HSE06-D3(BJ)//r2SCAN+rVV10 gives the reaction Ga* + 3 F* + 3 CH3OH(g) → Ga vacancy + Ga(OCH3)3(g) + 3 HF(g) at a top Ga atom (originally bonded to 5 F) on GaF₃(011̄2) at its fivefold site (2.01 nm^2 surface supercell) (remark: r2SCAN+rVV10 missed its lab check on which materials etch) an overall reaction energy per atom removed of 5.01 eV. r2SCAN+rVV10 predicts that the reaction Al* + 3 F* + HNMe2(g) → Al vacancy + AlF2(NMe2)(g) + HF(g) at a top Al atom (originally bonded to 5 F) on α-AlF3(01-12) at its fivefold site (1.92 nm² cell) (remark: this method missed its lab check on which materials etch) has an overall reaction energy per atom removed of 6.59 eV.